Computed values

PBEsol run on Ti7CrFe8 in Pm-3m, #221 finished: net magnetic moment μ = 0.00 Bohr magnetons per atom
r2SCAN run on HfAs in Fm-3m, #225 finished: net magnetic moment μ = 0.00 Bohr magnetons per atom
r2SCAN run on MnPdGa in P6_3/mmc, #194 finished: net magnetic moment μ = 1.35 Bohr magnetons per atom
HSE06 run on Cu3NbSe4 in I-42m, #121 finished: net magnetic moment μ = 0.00 Bohr magnetons per atom